Computed values

- N3≡Ga• + NH2 near the polar-face Si3N4/Al0.25Ga0.75N interface, 0.6 Å into Al0.25Ga0.75N from its metal-face (0001) plane, which forms interface 1 with Si3N4: HISS (remark: one site in one model; the site was built around H, so may be tight; a lower structure may be missing; the passivant also bonds to other atoms; its depth differs with its charge; not checked against measurements) binding energy (positive if bound) relative to a free NH2 radical (charge 0 before and after) 4.74 eV, binding energy (positive if bound) relative to a free NH2 radical (Fermi level at mid-gap of Al0.25Ga0.75N) 3.67 eV